| Compound | Space group | Theory | Result |
|---|---|---|---|
| C₁₁H₇Co₂N₃O₇ | P-1, triclinic | r2SCAN+rVV10 | distance to the next valence band of its spin 0.06 eV; distance to the valence top of the other spin 0.16 eV |
| CsTcH₂Br₈ | P-1, triclinic | r2SCAN+rVV10 | distance to the next valence band of its spin 0.06 eV |